1. Mn-doped Σ9 (221)[1-10] symmetric tilt grain boundary of fcc Rh, most stable site, one solute atom per 0.87 nm²: r²SCAN distance from the Mn solute to the nearest Rh atom 2.67 angstrom, Bader charge on the Mn solute atom 0.92 e, Hirshfeld-partitioned magnetic moment of solute Mn 3.68 μB, Voronoi cell volume of the Mn solute 13.8 Å^3
2. manganese at the coincidence-lattice interface of rhodium (111) with the titanium-terminated (111) face of TiN, most stable site, one solute atom per 1.00 nm², matched at 16:13 surface cells, rotated by 13.9°, TiN strained by -0.4% and -0.4%: r²SCAN (remark: an idealized interface, with no sites tried inside the TiN) distance from the Mn solute to the nearest Rh atom 2.66 angstrom, Bader charge on the Mn solute atom 0.89 e, Hirshfeld-partitioned magnetic moment of solute Mn 3.74 μB, Voronoi cell volume of the Mn solute 13.9 Å^3
3. substitutional Mn at the Al site of the Σ5 (310)[001] symmetric tilt grain boundary in CsCl-type RhAl, most stable site, one solute atom per 0.84 nm²: r²SCAN distance from the Mn solute to the nearest Rh atom 2.74 angstrom, distance from the Mn solute to the nearest Al atom 2.97 angstrom, Hirshfeld-partitioned magnetic moment of solute Mn 4.11 μB, Voronoi cell volume of the Mn solute 16.1 Å^3